According to r2SCAN+rVV10 on r2SCAN geometries, the recoil ejection of Cl from the surface of H/Si(100)-(2×1) (1 H per dimer atom, then H → Cl at 1.7 nm⁻²) (kick along the outward normal to the Cl atom, which has 1 Cl-Si bond to the surface and is outermost, 1.18 nm² cell at 0 K) (remark: the same calculation in r2SCAN missed its lab check on differences between elements' cohesive energies) has a frozen-atom removal energy (to take neutral Cl far away with every atom frozen) of 4.24 eV.